DFT results

Within PBEsol on r²SCAN geometries, dissolved V in MoC [P-6m2] (rich limits set by the pure elements or spontaneous vacancies, ignoring other compounds) (remark: not checked against measurements) is found to have a Mo-rich equilibrium activation enthalpy of interstitial diffusion, with its most stable site as the zero of energy of 7.87 eV and a C-rich equilibrium activation enthalpy of interstitial diffusion, with its most stable site as the zero of energy of 8.32 eV.